First-principles data

Al1 As2 Ga2 Sb1 (space group Cm), uniaxial ε_[001] = -2.25%, ε_⊥ = 0
functional: DFT-PBE
strain-induced change in total energy: 4.242 meV/atom
uniaxial stress (tension positive): -2.127 GPa

C54 TiSi₂ (space group Fddd), biaxial ε_∥ = -0.8%, (010) plane
functional: DFT-PBE
density of states at the Fermi energy: 0.379 states/eV per atom
strain-induced change in total energy: 2.666 meV/atom
average in-plane stress (σ_xx + σ_yy)/2 (tensile > 0): -3.638 GPa

rock salt BaS (space group Fm3̄m), (001) biaxial strain, ε_∥ = +1.5%, ε_⊥ = 0
functional: DFT-PBEsol
nearest-neighbor distance averaged over all atoms: 3.181 angstrom
shortest S nearest-neighbour distance: 3.181 angstrom
maximum first-shell S–neighbour separation r_max: 3.229 angstrom

B7 N8 Sb1 (space group Amm2)
functional: DFT-PBEsol
remark: doubtful
D(E) averaged from about 0.4 eV below to about 0.4 eV above E_F: 0.185 states/eV per atom